{"formula": "Zn2Y2O5", "sg": "Pc", "xc": "DFT-r2SCAN", "formation energy per atom [eV per atom]": -2.80}
{"formula": "Al4Mn4TaSi6", "sg": "I4/mmm", "xc": "DFT-r2SCAN", "formation energy per atom [eV per atom]": -0.28}
{"formula": "Au3YP2", "sg": "Fd-3m", "xc": "r²SCAN+rVV10", "formation energy per atom [eV per atom]": -0.51}
{"formula": "NaRh2NbO6", "sg": "Pnma", "xc": "DFT-r2SCAN", "formation energy per atom [eV per atom]": -1.79}
{"formula": "Rb3Li(BF4)4", "sg": "Pm", "xc": "DFT-r2SCAN", "formation energy per atom [eV per atom]": -3.21}
{"formula": "MoBa3S6", "sg": "Cm", "xc": "DFT-r2SCAN", "formation energy per atom [eV per atom]": -1.69}
{"formula": "Nb4Fe2O13", "sg": "C2/m", "xc": "DFT-r2SCAN", "formation energy per atom [eV per atom]": -2.57}
{"formula": "V2Hf6Ge", "sg": "P-6m2", "case": "non-spin-polarized", "xc": "DFT-r2SCAN", "formation energy per atom [eV per atom]": -0.14}
{"formula": "BeSb2", "sg": "I41/amd", "xc": "r²SCAN+rVV10", "formation energy per atom [eV per atom]": 0.01}
{"formula": "Ag4PtSe3", "sg": "P-1", "xc": "r²SCAN+rVV10", "formation energy per atom [eV per atom]": -0.15}
{"formula": "Cr2Sr3O7", "sg": "I4/mmm", "xc": "r²SCAN+U", "formation energy per atom [eV per atom]": -2.74}
{"formula": "NbSnO3", "sg": "P-1", "xc": "r²SCAN+rVV10", "formation energy per atom [eV per atom]": -2.33}